HSE06 on r²SCAN geometries run on amorphous InGaZnO4 of low density (5.24 g/cm³), In atom (neighbours O at 2.07, 2.11, 2.12, 2.15 and 2.17 Å; nearest metal In at 3.24 Å; 4.57 Å from the defect) at an O vacancy holding one H (charge 0; as H on metal; the missing O was bonded to 2 In, 1 Ga and 1 Zn; nearest metals Zn at 1.7 Å, Ga at 1.9 Å, In at 2.3 Å, In at 2.6 Å and In at 3.9 Å) (remark: a learned potential made the glass; this form is never the stable one in HSE06) finished: l = 0 component of the spin population in the atom's PAW augmentation sphere = 0.003 electrons, p-orbital spin population in the atom's PAW sphere = 0.001 electrons, on-site d spin population (PAW sphere) = 0.001 electrons
HSE06 on r²SCAN geometries run on amorphous indium-gallium oxide (1:2 In:Ga), In atom (neighbours O at 2.03, 2.19, 2.32, 2.34 and 2.37 Å; nearest metal Ga at 3.19 Å; 1.83 Å from the defect) at an O vacancy (charge +1; the missing O was bonded to 1 In and 2 Ga; nearest metals Ga at 1.6 Å, In at 1.8 Å, Ga at 2.6 Å, Ga at 3.3 Å and In at 3.4 Å) (remark: a learned potential made the glass; this form is never the stable one in HSE06) finished: l = 0 component of the spin population in the atom's PAW augmentation sphere = 0.045 electrons, p-orbital spin population in the atom's PAW sphere = 0.047 electrons, on-site d spin population (PAW sphere) = 0.012 electrons